DFT results

Boltzmann equation in the hybrid HSE06, with Bi's mass set to 127.6 predicts that Ga₂BiP (I4̄2d, no. 122) (temperature: 300, grain: 20, mass of: Bi, mass: 127.6) (remark: k-mesh untested) has a b-axis lattice thermal conductivity κ_lat at room temperature with mass substitution on one element (HSE06, phonon BTE) of 16.97 W/(m K), a HSE06 phonon thermal conductivity in the c direction at room temperature from the Boltzmann transport equation with the mass of one atomic species changed of 13.78 W/(m K) and a HSE06 mean phonon thermal conductivity κ_ph from the Boltzmann transport equation for 20 nm grains at room temperature with the mass of one atomic species altered of 2.76 W/(m K).
Boltzmann equation in the hybrid HSE06, with Sr's mass set to 226 gives Sr₂Cu₃O₅ (Cmmm, no. 65) (temperature: 300, mass of: Sr, mass: 226.0) (remark: without scattering by spins) a b-axis lattice thermal conductivity κ_lat at room temperature with mass substitution on one element (HSE06, phonon BTE) of 4.96 W/(m K) and a HSE06 phonon thermal conductivity in the c direction at room temperature from the Boltzmann transport equation with the mass of one atomic species changed of 3.89 W/(m K).
Boltzmann equation in the hybrid HSE06, with Li's mass set to 23 gives Li₂MnGeO₄ (Pmn2₁, no. 31) (temperature: 300, mass of: Li, mass: 23.0) (remark: without scattering by spins) a b-axis lattice thermal conductivity κ_lat at room temperature with mass substitution on one element (HSE06, phonon BTE) of 6.60 W/(m K) and a HSE06 phonon thermal conductivity in the c direction at room temperature from the Boltzmann transport equation with the mass of one atomic species changed of 9.23 W/(m K).
Boltzmann equation in the hybrid HSE06, with W's mass set to 96 predicts that double perovskite barium manganese tungstate (Fm3̄m, no. 225) (temperature: 300, mass of: W, mass: 96.0) (remark: without scattering by spins) has a b-axis lattice thermal conductivity κ_lat at room temperature with mass substitution on one element (HSE06, phonon BTE) of 3.54 W/(m K) and a HSE06 phonon thermal conductivity in the c direction at room temperature from the Boltzmann transport equation with the mass of one atomic species changed of 3.54 W/(m K).